First-principles data

Q: What does r²SCAN give for AgRhS2 (P6_3/mmc, #194)?
A: The mean net atomic charge of Ag from Bader analysis is 0.32 e, the mean net atomic charge of Rh from Bader analysis is 0.64 e and the mean net atomic charge of S from Bader analysis is -0.48 e.